gaseous BH(OH)2, name: dihydroxyborane
functional: r²SCAN-D4//ωB97X-D3(BJ)
remark: not checked against measurements
ionisation energy (vertical): 11.89 eV
adiabatic ionization energy (AIE): 10.73 eV

gas-phase dissociation Ge(OH)(dmamp)⁺ → Ge(OH)⁺ + dmamp, dmamp: 1-dimethylamino-2-methyl-2-propoxo
functional: ωB97M-V//ωB97X-D3(BJ)
remark: not checked against measurements
ΔE of dissociation at 0 K: 3.69 eV

Mo (Im-3m), Ar on Mo's site at the 1/2⟨111⟩ screw dislocation, Burgers vector 1/2⟨111⟩, line along ⟨111⟩, one defect per 8.1 Å of line
functional: PBEsol
dNN(Ar) in the bulk: 2.73 Å
Löwdin atomic charge on Ar (bulk): 0.43 e

the reaction SiH3SiH2SiH2* → SiH3SiH2* + SiH2* on Si-terminated MnP-type RhSi(011) (axes b < a < c)
functional: RPBE//rev-vdW-DF2
remark: the saddle has no imaginary mode on a rigid slab
ETS − EIS, with the adsorbed reactant as initial state: 0.56 eV

orthorhombic V2B3 (Cmcm)
functional: RPBE
remark: not checked against measurements
product of bulk resistivity and electron mean free path for current along a, with constant mean free path: 10.6 ×10⁻¹⁶ Ω m²
ρλ along the b axis at constant λ: 13.3 ×10⁻¹⁶ Ω m²
c-axis ρ₀λ figure of merit in the constant-mean-free-path approximation: 8.11 ×10⁻¹⁶ Ω m²
direction-averaged ρ₀λ product (constant mean free path approximation): 10.3 ×10⁻¹⁶ Ω m²

gas-phase dissociative ionization e⁻ + SiMe(NC4H8) → SiMe + NC4H8⁺ (rearranged) + 2 e⁻, ligand: pyrrolidino
functional: ωB97M-V//ωB97X-D3(BJ)
remark: not checked against measurements
thermochemical threshold at 0 K: 9.22 eV

2×1-reconstructed Si(001), otherwise H-terminated, reaction PH2* + H* → PH* + H2(g) (elimination from an adsorbed fragment; the group's H leaves with the other site's H, and its P atom bonds to that site) at the two atoms of one dimer (Si-PH2 and Si-H), A = 2.36 nm² per surface cell
functional: r²SCAN+rVV10
remark: not checked against measurements
ΔE to the non-interacting products (reaction energy): 1.14 eV
reaction energy to the adsorbed products, before desorption: 1.08 eV
ΔE_des of the gaseous product: 0.06 eV

a-SiO2 with 4.1 OH/nm², reaction O-H* + (O)2AlCl* → (O)3Al* + HCl (later ligand exchange; following O-H* + AlCl3 → O-AlCl2* + HCl and then O-H* + O-AlCl2* → (O)2AlCl* + HCl; the grafted Al is bonded to two O and one OH of the surface), A = 1.45 nm² per surface cell
functional: RPBE//r²SCAN+rVV10
remark: r2SCAN+rVV10 missed its lab check on barriers; one patch of a glass that a learned potential made
activation barrier: 0.98 eV
reverse activation energy from the adsorbed products: 0.00 eV
overall energy barrier including desorption (largest rise from any state to a later one): 1.18 eV

HfO2 (Pca21), vacancy of O, charge -1, spin 1/2, on the O site with 4 Hf at a mean 2.18 Å, about C1 symmetry, nucleus: Hf with 7 O at 2.03 to 2.26 Å, 5.86 Å from the atom with the most spin
functional: PBEsol on HSE06 geometries
remark: the electron may be partly the host's own
integrated spin magnetization in the atom's Voronoi volume: 0.004 electrons

the reaction Ti(HN(CH3)2)(N(CH3)2)N* → Ti(N(CH3)2)N* + HN(CH3)2* on N/Ti-terminated TiN(100)
functional: rev-vdW-DF2
remark: this method puts whole depositions too far uphill
ΔE of reaction with adsorbates at infinite separation: 0.55 eV

clean Ru(0001) surface, reaction SiMe3(OMe) → C4H11OSi* + H* (by C-H scission; SiMe3(OMe) = methoxytrimethylsilane), supercell area 1.01 nm², p_gas = 10 Pa
functional: transition-state theory on optB88-vdW//r²SCAN+rVV10
remark: r2SCAN+rVV10 missed its lab check on sticking probabilities; assumes that the H is carried off
log10 of the net rate per site in s⁻¹ at 150 °C, for this reaction in the absence of competing ones: 3.3
log10 of the net rate per site in s⁻¹ at 250 °C, for this reaction in the absence of competing ones: 2.4
log10 of the net rate per site in s⁻¹ at 350 °C, for this reaction in the absence of competing ones: 1.8
log10 of the net rate per site in s⁻¹ at 450 °C, for this reaction in the absence of competing ones: 1.4

theta-CuAl2, vanadium substituting for Cu
functional: RPBE
remark: not checked against measurements
algebraically smallest eigenvalue of Pij, the elastic dipole tensor (positive if the crystal expands): 1.8 eV
intermediate eigenvalue of the elastic dipole tensor (positive for lattice expansion): 3.9 eV
largest principal value of the elastic dipole tensor (positive for lattice expansion): 3.9 eV

a-WO3 surface (4.1 OH nm⁻²) representing the native oxide of tungsten, reaction Mo(C6H6)2 → C12H11Mo* + H* (by C-H scission), A = 1.46 nm² per cell
functional: r²SCAN+rVV10
remark: this method missed its lab check on barriers; a higher saddle may lie on the way; a lower path may exist; an electron probably moves on adsorption; may be too low, as electrons probably enter the slab's coarsely sampled conduction band; one patch of a glass that a learned potential made; the adsorbed molecule is an ion; the path was followed in a higher electronic state
activation barrier from the adsorbed state: 1.77 eV

the gas-phase dissociation SiFCl2Br → SiCl2Br + F
functional: r²SCAN-D4//ωB97X-D3(BJ)
remark: not checked against measurements
0 K bond dissociation energy: 6.36 eV

argon–titanium neutral-atom pair in isolation, lowest-energy electronic solution found, vs. two non-interacting atoms
functional: scalar-relativistic PBE0
remark: not checked against measurements
interaction energy ΔE_int at 3 Å: 0.148 eV

amorphous indium gallium zinc oxide with an atomic ratio of In:Ga:Zn = 3:1:1, O atom (bonded to 4 In; 2.37 Å from the defect) at an O vacancy holding one H (charge +1; as H on metal; the missing O was bonded to 2 In and 1 Zn; nearest metals In at 1.8 Å, Zn at 1.9 Å, In at 2.1 Å, In at 3.3 Å and Zn at 3.4 Å)
functional: LAK on r²SCAN geometries
remark: such values missed their lab check; a learned potential made the glass; includes a lasting rearrangement of the glass
oxygen-17 quadrupolar coupling C_Q: 1.74 MHz